Calculations on a (111)-oriented surface of ZnGa₂S₄ (space group Fd3̄m) with DFT (PBEsol) (remark: may be polar) yield an E_surf of 0.85 J m-2.
With r²SCAN+rVV10, we obtain for a (012)-oriented surface of KC₁₂(PF₆) (space group P1̄) (remark: perhaps lowered by a distortion) an E_surf of 1.81 J m-2.
Calculations on a (120)-oriented surface of SrV₄N₄ (space group I4/m) with r2SCAN meta-GGA yield an E_surf of 1.46 J m-2.
Calculations on a (201̄)-oriented surface of BeV₂O₆ (space group C2) with r2SCAN meta-GGA yield an E_surf of 0.44 J m-2.
With r2SCAN meta-GGA, we obtain for a (101̄0)-oriented surface of MnIr₃ (space group P6₃/mmc) an E_surf of 2.43 J m-2.
With r2SCAN meta-GGA, we obtain for a (212)-oriented surface of Ti₈MnPd₃In₄ (space group P4/mmm) an E_surf of 1.55 J m-2.
With r²SCAN+rVV10, we obtain for a (120)-oriented surface of ZnGeSb₂ (space group Pna2₁) an E_surf of 0.61 J m-2.
Calculations on the (0001) surface of Cs3Ag3Bi2 (space group R-3m) with r2SCAN meta-GGA (remark: may be polar) yield an E_surf of 0.28 J m-2.
With r2SCAN meta-GGA, we obtain for a (311)-oriented surface of FeNi₂ (space group Cmcm) an E_surf of 2.29 J m-2.
Calculations on a (101̄)-oriented surface of HgZn₂In₄Se₉ (space group P1) with r²SCAN+rVV10 yield an E_surf of 0.51 J m-2.
Calculations on a (102)-oriented surface of Sm₂CrNiSi₄ (space group Pmmn) with r2SCAN meta-GGA yield an E_surf of 1.57 J m-2.
With r2SCAN meta-GGA, we obtain for a (332)-oriented surface of FeCr₃O₈ (space group Cmmm) an E_surf of 0.82 J m-2.
Calculations on the (100) surface of CdTe (space group Pbca) with r2SCAN meta-GGA yield an E_surf of 0.17 J m-2.
With r2SCAN meta-GGA, we obtain for a (001)-oriented surface of NaSrP (space group P4/nmm) an E_surf of 0.60 J m-2.
With r2SCAN meta-GGA, we obtain for a (010)-oriented surface of PaBN (space group Cmcm) an E_surf of 1.34 J m-2.
Calculations on the (201) surface of As2Se3 (space group P21/m) with r²SCAN+D4 yield an E_surf of 0.22 J m-2.